Computed values

VCl2F2 [P2/c] by r2SCAN+U+rVV10 -> number of 3d electrons per vanadium atom in filled states 3.0, mean energy of the filled vanadium 3d states measured from the valence band edge -3.42 eV, number of 3p electrons per chlorine atom in filled states 5.2, mean energy of the filled chlorine 3p states measured from the valence band edge -2.43 eV, number of 2p electrons per fluorine atom in filled states 5.5, mean energy of the filled fluorine 2p states measured from the valence band edge -5.18 eV
K2Ac2RhO7 [R-3c] by r2SCAN -> number of 3p electrons per potassium atom in filled states 5.9, mean energy of the filled potassium 3p states measured from the valence band edge -12.45 eV, number of 4d electrons per rhodium atom in filled states 6.4, mean energy of the filled rhodium 4d states measured from the valence band edge -4.92 eV, number of 6d electrons per actinium atom in filled states 1.1, mean energy of the filled actinium 6d states measured from the valence band edge -2.26 eV
W3CuY4Ba8O24 [I4/mmm] by r2SCAN+U -> number of 5d electrons per tungsten atom in filled states 2.9, mean energy of the filled tungsten 5d states measured from the valence band edge -5.66 eV, number of 2p electrons per oxygen atom in filled states 5.0, mean energy of the filled oxygen 2p states measured from the valence band edge -3.31 eV
FeSrP2O7 [P2_1/c] by r2SCAN+U -> number of 3d electrons per iron atom in filled states 6.2, mean energy of the filled iron 3d states measured from the valence band edge -3.24 eV, number of 3p electrons per phosphorus atom in filled states 1.1, mean energy of the filled phosphorus 3p states measured from the valence band edge -6.83 eV, number of 2p electrons per oxygen atom in filled states 5.1, mean energy of the filled oxygen 2p states measured from the valence band edge -4.45 eV
CeCsCl5 [C2/c] by r2SCAN+rVV10 -> number of 5p electrons per cesium atom in filled states 6.0, mean energy of the filled cesium 5p states measured from the valence band edge -5.86 eV, number of 5d electrons per cerium atom in filled states 2.0, number of 4f electrons per cerium atom in filled states 1.0, mean energy of the filled cerium 4f states measured from the valence band edge -0.73 eV, number of 3p electrons per chlorine atom in filled states 5.4
C4H16Cl2CuN4O8 [P-1] by r2SCAN+U+rVV10 -> number of 2p electrons per carbon atom in filled states 2.9, mean energy of the filled carbon 2p states measured from the valence band edge -5.37 eV, number of 2p electrons per oxygen atom in filled states 4.7, mean energy of the filled oxygen 2p states measured from the valence band edge -4.16 eV, number of 3p electrons per chlorine atom in filled states 1.4, mean energy of the filled chlorine 3p states measured from the valence band edge -8.69 eV
TlInF2 [P4mm] by r2SCAN+rVV10 -> number of 5p electrons per indium atom in filled states 0.8, mean energy of the filled indium 5p states measured from the valence band edge -4.69 eV, number of 2p electrons per fluorine atom in filled states 5.6, mean energy of the filled fluorine 2p states measured from the valence band edge -5.57 eV
K2Pd(OH)6 [R-3] by r2SCAN -> number of 3p electrons per potassium atom in filled states 6.0, mean energy of the filled potassium 3p states measured from the valence band edge -11.49 eV, number of 4d electrons per palladium atom in filled states 7.9, mean energy of the filled palladium 4d states measured from the valence band edge -3.16 eV, number of 2p electrons per oxygen atom in filled states 5.0, mean energy of the filled oxygen 2p states measured from the valence band edge -2.80 eV
ThRb5F9 [Cmc2_1] by r2SCAN -> number of 2p electrons per fluorine atom in filled states 5.7, mean energy of the filled fluorine 2p states measured from the valence band edge -1.19 eV
Ag2SrSiSe2S2 [C2] by r2SCAN -> number of 4d electrons per silver atom in filled states 9.8, mean energy of the filled silver 4d states measured from the valence band edge -4.44 eV, number of 3p electrons per silicon atom in filled states 2.2, number of 4p electrons per selenium atom in filled states 4.8, mean energy of the filled selenium 4p states measured from the valence band edge -3.71 eV, number of 3p electrons per sulfur atom in filled states 4.9
C16H16NO2Ru [P-1] by r2SCAN+rVV10 -> number of 2p electrons per carbon atom in filled states 2.8, mean energy of the filled carbon 2p states measured from the valence band edge -5.41 eV, number of 2p electrons per oxygen atom in filled states 4.5, mean energy of the filled oxygen 2p states measured from the valence band edge -6.12 eV
Al16Ni7Mg6 [Fm-3m] by r2SCAN -> number of 3d electrons per nickel atom in filled states 8.9, DOS-weighted average of E − EF over occupied Ni 3d states -2.73 eV, number of 3p electrons per aluminum atom in filled states 2.6, DOS-weighted average of E − EF over occupied Al 3p states -4.25 eV
Bi2ZrBa [R-3m] by r2SCAN+rVV10 -> number of 6p electrons per bismuth atom in filled states 4.1, DOS-weighted average of E − EF over occupied Bi 6p states -2.16 eV
IrRh3Y2Si4 [P-4m2] by r2SCAN -> number of 4d electrons per yttrium atom in filled states 2.1, DOS-weighted average of E − EF over occupied Y 4d states -3.01 eV, number of 4d electrons per rhodium atom in filled states 8.4, DOS-weighted average of E − EF over occupied Rh 4d states -3.51 eV, number of 5d electrons per iridium atom in filled states 8.1, DOS-weighted average of E − EF over occupied Ir 5d states -3.79 eV
C16H16BFeP [P-1] by r2SCAN+rVV10 -> number of 3d electrons per iron atom in filled states 6.7, mean energy of the filled iron 3d states measured from the valence band edge -0.76 eV, number of 2p electrons per boron atom in filled states 2.8, mean energy of the filled boron 2p states measured from the valence band edge -2.78 eV, number of 2p electrons per carbon atom in filled states 3.1, mean energy of the filled carbon 2p states measured from the valence band edge -5.64 eV
ZnPt2Pd2 [Immm] by r2SCAN -> number of 4d electrons per palladium atom in filled states 9.3, DOS-weighted average of E − EF over occupied Pd 4d states -2.64 eV, number of 5d electrons per platinum atom in filled states 9.1, DOS-weighted average of E − EF over occupied Pt 5d states -3.05 eV, number of 3d electrons per zinc atom in filled states 10, DOS-weighted average of E − EF over occupied Zn 3d states -7.19 eV
betaII-lithium manganese silicate by r2SCAN+U -> number of 3d electrons per manganese atom in filled states 5.2, mean energy of the filled manganese 3d states measured from the valence band edge -1.94 eV, number of 3p electrons per silicon atom in filled states 0.9, mean energy of the filled silicon 3p states measured from the valence band edge -4.75 eV, number of 2p electrons per oxygen atom in filled states 5.3, mean energy of the filled oxygen 2p states measured from the valence band edge -3.19 eV
Mg7Ba6H26 [Immm] by r2SCAN -> number of 5p electrons per barium atom in filled states 6.0, mean energy of the filled barium 5p states measured from the valence band edge -11.77 eV, number of 1s electrons per hydrogen atom in filled states 1.7, mean energy of the filled hydrogen 1s states measured from the valence band edge -1.87 eV
Ga2PtNiTi2 [P-6m2] by r2SCAN -> number of 3d electrons per titanium atom in filled states 2.8, DOS-weighted average of E − EF over occupied Ti 3d states -2.06 eV, number of 3d electrons per nickel atom in filled states 8.8, DOS-weighted average of E − EF over occupied Ni 3d states -2.15 eV, number of 5d electrons per platinum atom in filled states 8.9, DOS-weighted average of E − EF over occupied Pt 5d states -4.27 eV
Ba2Sc2Si2O [I4/mmm] by r2SCAN+rVV10 -> number of 5p electrons per barium atom in filled states 5.9, DOS-weighted average of E − EF over occupied Ba 5p states -13.89 eV, number of 3d electrons per scandium atom in filled states 1.6, DOS-weighted average of E − EF over occupied Sc 3d states -2.79 eV, number of 3p electrons per silicon atom in filled states 3.8, DOS-weighted average of E − EF over occupied Si 3p states -1.66 eV
Ba6SrZrB6O18 [R-3] by r2SCAN -> number of 2p electrons per oxygen atom in filled states 5.1, mean energy of the filled oxygen 2p states measured from the valence band edge -2.33 eV
Nb3SeI4Br3 [P3m1] by r2SCAN+rVV10 -> number of 4p electrons per bromine atom in filled states 5.2, mean energy of the filled bromine 4p states measured from the valence band edge -4.04 eV
tantalum dioxide [I4_1/a] by r2SCAN -> number of 5d electrons per tantalum atom in filled states 2.7, mean energy of the filled tantalum 5d states measured from the valence band edge -4.90 eV, number of 2p electrons per oxygen atom in filled states 4.9, mean energy of the filled oxygen 2p states measured from the valence band edge -5.73 eV
Li5Ca9(BO3)7F2 [P1] by r2SCAN -> number of 2p electrons per boron atom in filled states 1.1, mean energy of the filled boron 2p states measured from the valence band edge -4.26 eV, number of 2p electrons per oxygen atom in filled states 5.1, mean energy of the filled oxygen 2p states measured from the valence band edge -2.60 eV, number of 2p electrons per fluorine atom in filled states 5.8, mean energy of the filled fluorine 2p states measured from the valence band edge -4.07 eV